Simulation summary

a-InGaZnO<sub>4</sub>, Zn atom (bonded to 5 O at 1.96 to 2.44 Å), quenched, defect-free, sample ID 3 | HSE06 on r2SCAN geometries (remark: such values missed their lab check; a learned potential made the glass; the sign means little, as η is near 1) | ⁶⁷Zn quadrupole coupling constant (C_Q): -26.7 MHz